First-principles data

Within r²SCAN+D3(BJ), the (100) surface of Mg4CuZn (I422) (13.1 Å film) is found to have an E_surf of 1.3 J m⁻².
A (110)-oriented film of CrAl (ca. 11 Å thick, outermost aluminum exchanged for zinc) was studied in DFT (LDA) (remark: doubtful), where its density of electronic states g(E) within roughly 0.2 eV on either side of the Fermi level equals 0.738 states/eV per atom, its spin polarization near the Fermi level equals 11.40 % and its largest atomic spin magnetic moment equals 2.883 μ_B.
Pb2SSe (I41/amd) was studied in PET-OMat-S (machine-learned potential), where its volume equals 29 Å³/atom.
Within SG4, Cd substituting for Al (site 3 of 3) in Ca2Ag4Al5 (Fmmm) (1 in 15) is found to have a density of electronic states g(E) within roughly 0.4 eV on either side of the Fermi level of 0.325 states/eV per atom.
Neutral antisite Se on the Pt sublattice (Se_Pt) (site 1 of 5) in ordered PtS0.2Se1.6Te0.2 (P3m1, trigonal) (simulation box of 45 atoms) was studied in r²SCAN+rVV10, where its density of electronic states g(E) within roughly 0.4 eV on either side of the Fermi level equals 0.226 states/eV per atom.
Within DFT (PBEsol), Mg2In4AlZnSn4 (I222, orthorhombic) is found to have a volume of 24 Å³/atom.
Within r²SCAN+rVV10, Hf3SnTe4 (I4mm, tetragonal) (remark: doubtful: the cell and its end members may not have kept one structure) is found to have a mixing energy relative to HfTe and SnTe in the P4/nmm structure of 121.8 meV per atom.
Sc4Pd5Ag (110) (P4/mmm, tetragonal) (9.3 Å slab) was studied in hybrid DFT (HSE06), where its work function equals 3.8 eV.
Mo2VO6 (001) (P42/mnm, tetragonal) (12.5 Å slab) was studied in DFT (PBEsol), where its E_surf equals 1.5 J m⁻².
Within DFT (PBEsol), Ti2IrSi2 (P4/mbm, tetragonal) is found to have a bulk modulus K of 195 GPa.
FePt4Pd4 (I4/mmm, tetragonal) was studied in EAM (force field), where its shear modulus (VRH average) equals 69.13 GPa, its E_VRH equals 190.9 GPa, its stiffness matrix element C11 equals 373.9 GPa, its stiffness matrix element C12 equals 184.8 GPa, its stiffness matrix element C13 equals 236.9 GPa and its stiffness matrix element C33 equals 329.8 GPa.
Within vdW-DF-C09, Bi3Sb3Se4S2Te3 (P1, triclinic) is found to have a directional harmonic mean hole mass ⟨1/m_h*⟩⁻¹ of 0.820 mₑ.
Within hybrid DFT (HSE06), a neutral N vacancy (V_N) in Ti4AuSbN2 (P-6m2, hexagonal) (32-atom simulation cell, with respect to the elemental phases) (remark: doubtful: it includes the strain energy of another functional's geometry) is found to have a ΔE_f of 3.8 eV.
Within DFT (r2SCAN), V9Se8 (P1, triclinic) is found to have a calculated VBM–CBM gap of 0.0 eV.
Within hybrid DFT (HSE06), Mg4Co (C2/c, monoclinic) is found to have a density of electronic states g(E) within roughly 0.2 eV on either side of the Fermi level of 0.364 states/eV per atom, a spin polarization near the Fermi level of -9.82 % and a largest atomic spin magnetic moment of 1.653 μ_B.
Within DFT (r2SCAN), Pd2CuIn (I4/mmm, tetragonal) is found to have a cell length a of 4.095 Å, a c-axis length of 7.263 Å, a mass per unit volume of 10.67 g/cm3, an average nearest-neighbor distance of 2.737 Å and a shortest interatomic contact of 2.737 Å.
In substituting for Au in Ca2Pd3AuSi4 (P-4m2) (1 in 4) was studied in PET-OMat-S (machine-learned potential), where its substitution energy equals 1.0 eV.
Co2Ni (101) (I41/amd, tetragonal) (10.3 Å slab) was studied in PET-OMat-S (machine-learned potential), where its E_surf equals 2.7 J m⁻².
Within DFT (PBEsol), As incorporated on the Ge sublattice (As_Ge) (site 1 of 3) in ordered Sn0.1875Ge0.1875Si0.625 (Cm, monoclinic) (1 in every 6 substituted) is found to have a substitution energy of 0.2 eV.
F substituting for B in MoAlB4 (Immm) (1 in 16) was studied in hybrid DFT (HSE06), where its substitution energy equals 0.8 eV.
Within DFT (PBEsol), the (001) surface of YScSn (P4/nmm) (8.1 Å film) is found to have a density of electronic states g(E) within roughly 0.2 eV on either side of the Fermi level of 0.534 states/eV per atom.
TiTa (100) (P4/nmm, tetragonal) (8.2 Å slab) was studied in SG4, where its density of electronic states g(E) within roughly 0.2 eV on either side of the Fermi level equals 1.412 states/eV per atom.
Within DFT (r2SCAN), Ga incorporated on the Cd sublattice (Ga_Cd) (next to 2 Se and 2 Te) in MgCd2SeTe2 (Imm2, orthorhombic) (1 in every 10 substituted) is found to have a calculated max. energy gap near E_F of 1.112 eV and a calculated highest occupied to lowest unoccupied eigenvalue gap of 0.000 eV.
In incorporated on the Pd sublattice (In_Pd) in Ba3Sr2Pd (Immm, orthorhombic) (16.7% In substitution) was studied in BEEF-vdW, where its density of electronic states g(E) within roughly 0.4 eV on either side of the Fermi level equals 1.194 states/eV per atom.